Zn_3/SiO$_2$(101) (α-cristobalite, 2.4 OSiMe3 nm⁻², 2.4 OH nm⁻²), lowest-energy geometry found, no chemical reaction with the support
functional: r²SCAN+rVV10
remark: this method missed its lab check; an atom lies within the surface; includes the cost of raising sunken adatoms to the surface
per-atom dissociation energy of the supported cluster into isolated adatoms: 0.10 eV